DFT results

[PBE+D3(BJ)] monoclinic TaWS4 in Cm, monoclinic, nanosheet, layer count 1: E_form = -0.96 eV/atom
[DFT (LDA)] trigonal ordered Cd0.5Zn0.5Te in P3m1, trigonal, neutral tellurium-site vacancy (next to 1 Cd and 3 Zn), 36-atom cell, μi = μi(pure element): ΔEf = 3.02 eV
[GFN1-xTB (tight binding)] tetragonal CuAgI2 in P-4m2, tetragonal: calculated E_gap = 2.61 eV
[PET-OMat-S (machine-learned potential)] tetragonal ordered Mo0.5W0.5O3 in P4mm, tetragonal (remark: doubtful: the cell and its end members may not have kept one structure): mixing enthalpy with respect to P4/nmm WO3 and P4/nmm MoO3 = 8.453 meV atom⁻¹